Calculated properties

We ran DFT (r2SCAN) on a Ga atom (bonded to 4 O; 3.25 Å from the defect) at an O vacancy holding one H (charge -1; as H on metal; the missing O was bonded to 2 In and 1 Zn; nearest metals In at 2.0 Å, Zn at 2.3 Å, In at 2.5 Å, Ga at 2.8 Å and Ga at 3.4 Å) in amorphous mixed oxide of indium, gallium and zinc in the atomic proportions 3:2:1 (remark: not checked against measurements; a learned potential made the glass; it may ionize in a larger cell; metals trap two of the electrons, and in HSE06 such forms are almost never as stable as charge +1; without the cell's charged background, about 0.2 eV higher per unit of positive charge; with the core hole its sign may differ) and found that its Ga 1s binding energy shift in the initial-state approximation, relative to the Ga mean in the pristine film is -0.34 eV and its initial-state contribution to the Ga 1s binding energy shift, referenced to the same atom with no defect present is 0.32 eV.
We ran DFT (r2SCAN) on a Ga atom (neighbours O at 1.81, 1.84, 1.93 and 2.14 Å; H at 1.72 Å; nearest metal Ga at 2.78 Å; 1.72 Å from the defect) at an O vacancy holding one H (charge +1; as H on metal; the missing O was bonded to 4 Ga; nearest metals Ga at 1.8 Å, Ga at 2.0 Å, Ga at 2.2 Å, Ga at 2.2 Å and Ga at 3.3 Å) in In-Ga-O in the amorphous phase (In:Ga at. ratio 1:2) (remark: not checked against measurements; a learned potential made the glass; without the cell's charged background, about 0.2 eV higher per unit of positive charge; with the core hole its sign may differ) and found that its Ga 1s binding energy shift in the initial-state approximation, relative to the Ga mean in the pristine film is 0.11 eV and its initial-state contribution to the Ga 1s binding energy shift, referenced to the same atom with no defect present is 0.16 eV.
We ran DFT (r2SCAN) on a Ga atom (bonded to 5 O; 2.22 Å from the defect) at an O vacancy (charge +2; the missing O was bonded to 2 In and 2 Ga; nearest metals Ga at 2.2 Å, In at 2.3 Å, In at 2.5 Å, Ga at 2.8 Å and Zn at 3.3 Å) in amorphous mixed oxide of indium, gallium and zinc in the atomic proportions 4:1:1 (remark: not checked against measurements; a learned potential made the glass; includes a lasting rearrangement of the glass; without the cell's charged background, about 0.2 eV higher per unit of positive charge; with the core hole its sign may differ) and found that its Ga 1s binding energy shift in the initial-state approximation, relative to the Ga mean in the pristine film is 0.32 eV and its initial-state contribution to the Ga 1s binding energy shift, referenced to the same atom with no defect present is 0.34 eV.
We ran DFT (r2SCAN) on a Ga atom (with a share of the trapped electrons; neighbours O at 1.82, 1.92 and 1.96 Å; nearest metal Zn at 2.43 Å; 1.38 Å from the defect) at an O vacancy (charge 0; the missing O was bonded to 2 Ga and 1 Zn; nearest metals Ga at 1.4 Å, Zn at 1.8 Å, Ga at 2.1 Å, Ga at 3.3 Å and Zn at 3.3 Å) in Ga-Zn-O in the amorphous phase (Ga:Zn at. ratio 1:1) (remark: not checked against measurements; a learned potential made the glass; with the core hole its sign may differ) and found that its Ga 1s binding energy shift in the initial-state approximation, relative to the Ga mean in the pristine film is -0.01 eV and its initial-state contribution to the Ga 1s binding energy shift, referenced to the same atom with no defect present is 0.06 eV.